DFT results

Crystal, Symmetry, Method, High-frequency edge of the phonon DOS [cm^-1], Maximum longitudinal phonon frequency at the Gamma point [cm^-1], Arithmetic mean of the phonon frequencies [cm^-1], Debye temperature from the mean phonon frequency [K], Largest gap in the phonon spectrum [cm^-1], E_ZPE [meV atom⁻¹]
NaTlAc2Te4, P2/m, r²SCAN+rVV10, 148, 148, 80, 154, 0, 14.9